Calculated properties

| formula | system | theory | remark | result |
|---|---|---|---|---|
| isolated neutral Cs–Hf atom pair | lowest-energy spin-unrestricted solution found | scalar-relativistic r2SCAN | - | number of excess majority-spin electrons at a distance of 1.6 Å 3; number of excess majority-spin electrons at a distance of 1.8 Å 3; number of excess majority-spin electrons at a distance of 2 Å 3; number of excess majority-spin electrons at a distance of 2.2 Å 3; number of excess majority-spin electrons at a distance of 2.4 Å 3; number of excess majority-spin electrons at a distance of 2.6 Å 3 |
| isolated neutral Ca–Nb atom pair | lowest-energy spin-unrestricted solution found | scalar-relativistic CCSD(T) | unlike r2SCAN's | number of excess majority-spin electrons at a distance of 1.8 Å 1 |
| isolated neutral Mo–Ru atom pair | lowest-energy spin-unrestricted solution found | scalar-relativistic ωB97M-V | unlike r2SCAN's | number of excess majority-spin electrons at a distance of 0.45 Å 2; number of excess majority-spin electrons at a distance of 0.5 Å 2; number of excess majority-spin electrons at a distance of 1.1 Å 2 |
| an isolated pair of neutral He and Br atoms | lowest electronic state found, spin-unrestricted | scalar-relativistic r2SCAN | - | number of excess majority-spin electrons at a distance of 0.7 Å 1; number of excess majority-spin electrons at a distance of 0.8 Å 1; number of excess majority-spin electrons at a distance of 0.9 Å 1; number of excess majority-spin electrons at a distance of 1 Å 1; number of excess majority-spin electrons at a distance of 1.1 Å 1; number of excess majority-spin electrons at a distance of 1.2 Å 1 |
| isolated neutral Mn–Hf atom pair | lowest-energy spin-unrestricted solution found | scalar-relativistic CCSD(T) | unlike r2SCAN's | number of excess majority-spin electrons at a distance of 0.4 Å 1 |
| an isolated pair of neutral S and Sc atoms | lowest electronic state found, spin-unrestricted | scalar-relativistic MP2 | unlike r2SCAN's | number of excess majority-spin electrons at a distance of 0.8 Å 1; number of excess majority-spin electrons at a distance of 1.2 Å 1 |
| isolated neutral Y–Tc atom pair | lowest-energy spin-unrestricted solution found | scalar-relativistic r2SCAN | - | number of excess majority-spin electrons at a distance of 1.6 Å 0.00; number of excess majority-spin electrons at a distance of 1.8 Å 2; number of excess majority-spin electrons at a distance of 2 Å 2 |
| isolated neutral He–Zn atom pair | lowest-energy spin-unrestricted solution found | scalar-relativistic PBE0 | unlike r2SCAN's | number of excess majority-spin electrons at a distance of 0.5 Å 0.00 |
| isolated Tl⁰–Tl⁰ atom pair | lowest-energy spin-unrestricted solution found | scalar-relativistic ωB97M-V | unlike r2SCAN's | number of excess majority-spin electrons at a distance of 0.6 Å 4 |
| an isolated pair of neutral F and K atoms | lowest electronic state found, spin-unrestricted | scalar-relativistic CCSD(T) | unlike r2SCAN's | number of excess majority-spin electrons at a distance of 0.125 Å 2; number of excess majority-spin electrons at a distance of 0.15 Å 2; number of excess majority-spin electrons at a distance of 0.2 Å 2; number of excess majority-spin electrons at a distance of 0.25 Å 2; number of excess majority-spin electrons at a distance of 0.3 Å 2; number of excess majority-spin electrons at a distance of 0.35 Å 2 |
| an isolated pair of neutral Rh atoms | lowest electronic state found, spin-unrestricted | scalar-relativistic r2SCAN | - | number of excess majority-spin electrons at a distance of 1.5 Å 2; number of excess majority-spin electrons at a distance of 1.6 Å 2; number of excess majority-spin electrons at a distance of 1.8 Å 2; number of excess majority-spin electrons at a distance of 2 Å 4; number of excess majority-spin electrons at a distance of 2.2 Å 4 |
| isolated neutral Li–Ru atom pair | lowest-energy spin-unrestricted solution found | scalar-relativistic MP2 | unlike r2SCAN's | number of excess majority-spin electrons at a distance of 1.4 Å 3 |
| isolated neutral C–P atom pair | lowest-energy spin-unrestricted solution found | scalar-relativistic r2SCAN | - | number of excess majority-spin electrons at a distance of 0.3 Å 1; number of excess majority-spin electrons at a distance of 0.35 Å 1; number of excess majority-spin electrons at a distance of 0.4 Å 1; number of excess majority-spin electrons at a distance of 0.45 Å 1; number of excess majority-spin electrons at a distance of 0.5 Å 1; number of excess majority-spin electrons at a distance of 0.6 Å 1 |
| isolated neutral Al–Cd atom pair | lowest-energy spin-unrestricted solution found | scalar-relativistic CCSD(T) | unlike r2SCAN's | number of excess majority-spin electrons at a distance of 1.5 Å 1 |
| an isolated pair of neutral Ru and Os atoms | lowest electronic state found, spin-unrestricted | scalar-relativistic ωB97M-V | unlike r2SCAN's | number of excess majority-spin electrons at a distance of 1.6 Å 0.00; number of excess majority-spin electrons at a distance of 1.8 Å 0.00; number of excess majority-spin electrons at a distance of 2 Å 2 |
| an isolated pair of neutral Zr and I atoms | lowest electronic state found, spin-unrestricted | scalar-relativistic MP2 | unlike r2SCAN's | number of excess majority-spin electrons at a distance of 0.5 Å 7; number of excess majority-spin electrons at a distance of 1.6 Å 1 |
| isolated neutral O–Ir atom pair | lowest-energy spin-unrestricted solution found | scalar-relativistic r2SCAN | - | number of excess majority-spin electrons at a distance of 1.1 Å 1; number of excess majority-spin electrons at a distance of 1.2 Å 1; number of excess majority-spin electrons at a distance of 1.3 Å 1; number of excess majority-spin electrons at a distance of 1.4 Å 1; number of excess majority-spin electrons at a distance of 1.5 Å 1 |
| an isolated pair of neutral Al and Xe atoms | lowest electronic state found, spin-unrestricted | scalar-relativistic r2SCAN | - | number of excess majority-spin electrons at a distance of 0.25 Å 1; number of excess majority-spin electrons at a distance of 0.3 Å 1; number of excess majority-spin electrons at a distance of 0.35 Å 1; number of excess majority-spin electrons at a distance of 0.4 Å 1; number of excess majority-spin electrons at a distance of 0.45 Å 5; number of excess majority-spin electrons at a distance of 0.5 Å 3 |
| an isolated pair of neutral S and Xe atoms | lowest electronic state found, spin-unrestricted | scalar-relativistic r2SCAN | - | number of excess majority-spin electrons at a distance of 1.3 Å 0.00; number of excess majority-spin electrons at a distance of 1.4 Å 0.00; number of excess majority-spin electrons at a distance of 1.5 Å 0.00; number of excess majority-spin electrons at a distance of 1.6 Å 0.00; number of excess majority-spin electrons at a distance of 1.8 Å 0.00; number of excess majority-spin electrons at a distance of 2 Å 0.00 |
| isolated neutral Si–Ag atom pair | lowest-energy spin-unrestricted solution found | scalar-relativistic r2SCAN | - | number of excess majority-spin electrons at a distance of 2 Å 1; number of excess majority-spin electrons at a distance of 2.2 Å 1 |
| isolated neutral Mn–Br atom pair | lowest-energy spin-unrestricted solution found | scalar-relativistic r2SCAN | - | number of excess majority-spin electrons at a distance of 2 Å 6 |
| isolated neutral Na–Hg atom pair | lowest-energy spin-unrestricted solution found | scalar-relativistic r2SCAN | - | number of excess majority-spin electrons at a distance of 2 Å 1; number of excess majority-spin electrons at a distance of 2.2 Å 1; number of excess majority-spin electrons at a distance of 2.4 Å 1; number of excess majority-spin electrons at a distance of 2.6 Å 1; number of excess majority-spin electrons at a distance of 2.8 Å 1; number of excess majority-spin electrons at a distance of 3 Å 1 |
| isolated neutral Hf–Au atom pair | lowest-energy spin-unrestricted solution found | scalar-relativistic CCSD(T) | unlike r2SCAN's | number of excess majority-spin electrons at a distance of 0.45 Å 1 |
| isolated neutral C–Co atom pair | lowest-energy spin-unrestricted solution found | scalar-relativistic LDA | unlike r2SCAN's | number of excess majority-spin electrons at a distance of 0.2 Å 1; number of excess majority-spin electrons at a distance of 0.35 Å 1; number of excess majority-spin electrons at a distance of 0.4 Å 1; number of excess majority-spin electrons at a distance of 0.5 Å 1 |
| isolated neutral C–S atom pair | lowest-energy spin-unrestricted solution found | scalar-relativistic LDA | unlike r2SCAN's | number of excess majority-spin electrons at a distance of 0.1 Å 2 |
| isolated neutral Te–La atom pair | lowest-energy spin-unrestricted solution found | scalar-relativistic PBE0 | unlike r2SCAN's | number of excess majority-spin electrons at a distance of 1.3 Å 1; number of excess majority-spin electrons at a distance of 1.8 Å 1 |
| an isolated pair of neutral Cl and Bi atoms | lowest electronic state found, spin-unrestricted | scalar-relativistic r2SCAN | - | number of excess majority-spin electrons at a distance of 1.4 Å 2; number of excess majority-spin electrons at a distance of 1.5 Å 2; number of excess majority-spin electrons at a distance of 1.6 Å 2; number of excess majority-spin electrons at a distance of 1.8 Å 2; number of excess majority-spin electrons at a distance of 2 Å 2; number of excess majority-spin electrons at a distance of 2.2 Å 2 |
| an isolated pair of neutral Cd and Os atoms | lowest electronic state found, spin-unrestricted | scalar-relativistic r2SCAN | - | number of excess majority-spin electrons at a distance of 0.4 Å 4; number of excess majority-spin electrons at a distance of 0.45 Å 2; number of excess majority-spin electrons at a distance of 0.7 Å 0.00; number of excess majority-spin electrons at a distance of 0.8 Å 2; number of excess majority-spin electrons at a distance of 0.9 Å 2; number of excess majority-spin electrons at a distance of 1 Å 2 |
| an isolated pair of neutral Co and Ni atoms | lowest electronic state found, spin-unrestricted | scalar-relativistic r2SCAN | spin-contaminated, so the true ground state's may differ | number of excess majority-spin electrons at a distance of 0.25 Å 3; number of excess majority-spin electrons at a distance of 0.3 Å 3 |
| isolated neutral Mg–Hf atom pair | lowest-energy spin-unrestricted solution found | scalar-relativistic r2SCAN | - | number of excess majority-spin electrons at a distance of 0.25 Å 2; number of excess majority-spin electrons at a distance of 0.3 Å 2; number of excess majority-spin electrons at a distance of 0.35 Å 2; number of excess majority-spin electrons at a distance of 0.4 Å 2; number of excess majority-spin electrons at a distance of 0.45 Å 2; number of excess majority-spin electrons at a distance of 0.5 Å 2 |
| isolated neutral Mg–Sb atom pair | lowest-energy spin-unrestricted solution found | scalar-relativistic r2SCAN | - | number of excess majority-spin electrons at a distance of 1.2 Å 1; number of excess majority-spin electrons at a distance of 1.3 Å 1; number of excess majority-spin electrons at a distance of 1.4 Å 1; number of excess majority-spin electrons at a distance of 1.5 Å 1; number of excess majority-spin electrons at a distance of 1.6 Å 1; number of excess majority-spin electrons at a distance of 1.8 Å 1 |
| isolated neutral Cr–Br atom pair | lowest-energy spin-unrestricted solution found | scalar-relativistic r2SCAN | - | number of excess majority-spin electrons at a distance of 0.6 Å 1; number of excess majority-spin electrons at a distance of 0.7 Å 3; number of excess majority-spin electrons at a distance of 0.8 Å 3; number of excess majority-spin electrons at a distance of 0.9 Å 3; number of excess majority-spin electrons at a distance of 1 Å 3; number of excess majority-spin electrons at a distance of 1.1 Å 5 |